{"formula": "NbTi4Te8", "sg": "C2/m", "xc": "r2SCAN+rVV10", "spontaneous magnetization [T]": 0.10, "spin polarization at E_F [%]": 58}